DFT results

At the r²SCAN molecular dynamics level, the recoil ejection of Cl from the surface of initially bare Si(100), with buckled dimers (p(2×2)), then modified (added Cl: 13.5 per nm²) (kick along the outward normal to the Cl atom, which has 1 Cl-Si bond to the surface and is outermost, 1.18 nm² cell at 0 K, one trajectory after a recoil of 5.748 eV) shows a restoring force on Cl at 9.63 fs of 2.90 eV/Å, a restoring force on Cl at 21.14 fs of 2.61 eV/Å, a restoring force on Cl at 35.3 fs of 2.04 eV/Å, a restoring force on Cl at 50.11 fs of 1.63 eV/Å, a restoring force on Cl at 72.48 fs of 0.77 eV/Å and a restoring force on Cl at 104.28 fs of 0.28 eV/Å.